{"compound": "AsNi6P", "space_group": "Amm2", "method": "r2SCAN meta-GGA", "L* (CIELAB colour)": 76, "CIELAB red-green coordinate a*": 1, "CIE b*": 4, "chroma (C*ab)": 5}
{"compound": "CuGa5La6", "space_group": "Cmmm", "method": "r2SCAN meta-GGA", "L* (CIELAB colour)": 82, "CIELAB red-green coordinate a*": -3, "CIE b*": 1, "chroma (C*ab)": 4}
{"compound": "Mo4NbW", "space_group": "C2/m", "method": "r2SCAN meta-GGA", "L* (CIELAB colour)": 80, "CIELAB red-green coordinate a*": 2, "CIE b*": -2, "chroma (C*ab)": 3}
{"compound": "Ca2Ir2Ge", "space_group": "C2/c", "method": "r2SCAN meta-GGA", "L* (CIELAB colour)": 71, "CIELAB red-green coordinate a*": -3, "CIE b*": -1, "chroma (C*ab)": 3}
{"compound": "Au10BiLa", "space_group": "Pmmm", "method": "r2SCAN meta-GGA", "L* (CIELAB colour)": 79, "CIELAB red-green coordinate a*": 0.00, "CIE b*": 5, "chroma (C*ab)": 5}
{"compound": "Ca4Rh", "space_group": "I41/amd", "method": "r2SCAN meta-GGA", "L* (CIELAB colour)": 76, "CIELAB red-green coordinate a*": 5, "CIE b*": 4, "chroma (C*ab)": 7}
{"compound": "AlCaSrZn", "space_group": "F-43m", "method": "r2SCAN meta-GGA", "L* (CIELAB colour)": 81, "CIELAB red-green coordinate a*": -3, "CIE b*": -5, "chroma (C*ab)": 6}
{"compound": "AuN2Ti4Zn", "space_group": "P-6m2", "method": "r2SCAN meta-GGA", "L* (CIELAB colour)": 77, "CIELAB red-green coordinate a*": 2, "CIE b*": -2, "chroma (C*ab)": 3}